Simulation summary

unsupported 8-cation-layer (011) slab cleaved from ferroelectric o-ZrO2 (Pca21), polar axis c, with 1 HCl taken up on each face per 38 Å² cell / r2SCAN+rVV10 (remark: not checked against measurements; it may have no barrier to the lower form; sensitive to the arrangement of H; only metastable; the k-mesh can miss a band edge) / EA (bulk band edge, positive polar face): 2.97 eV / electron affinity (EA) based on the bulk conduction band edge, on the face with negative polarisation charge: 4.80 eV
a free-standing (011) film of 3 cation layers cut from monoclinic (P21/c) HfO2, bare / r2SCAN+rVV10 (remark: not checked against measurements; the k-mesh can miss a band edge) / E_EA from the bulk CB edge on the high-vacuum-level side of the film: 2.65 eV / electron affinity from the bulk CBM at the surface with the lower vacuum level: 2.00 eV